## HgAl2Se4 (P-42m)
B1WC results
computed smallest direct gap: 2.129 eV

## tetragonal GaCaSr2N3 (P4/mmm), +3.6% shear strain between [110] and [001]
DFT-r2SCAN results
remark: doubtful
lowest optical phonon at the zone centre (negative if imaginary): 42.79 cm⁻¹

## cubic LuBa2AsO6 (Fm-3m)
DFT-PBEsol results
shear modulus (Hill average): 95.79 GPa
Young's modulus (Hill average): 238.6 GPa
elastic constant C11: 291.4 GPa
elastic constant C12: 88.88 GPa
elastic constant C44: 92.31 GPa
Poisson's ratio (Hill average): 0.246

## rhombohedral TiSi5C6 (R3)
DFT-PBEsol results
volume: 10.7 Å³/atom